First-principles data

Calculations on Cl on Te's site next to P on Te's site in ZnTe (F-43m) (charge 0, Cs symmetry) with RPBE at r2SCAN's lattice yield an average P–Zn bond length (4 bonds of the defect P, 64-site supercell, single k-point) of 2.323 angstrom and an average Cl–Zn bond length (3 bonds of the defect Cl, 64-site supercell, single k-point) of 2.606 angstrom.